Calculations on ThCuPO [P4/nmm, tetragonal] (-2% biaxial strain in the (110) plane) with DFT-PBEsol yield a DOS near EF (about ±0.2 eV) of 0.057 states/eV per atom, an energy difference ΔE with respect to the unstrained lattice of 10.68 meV atom⁻¹ and a direction-averaged in-plane stress σip (positive for tension) of -5.618 GPa.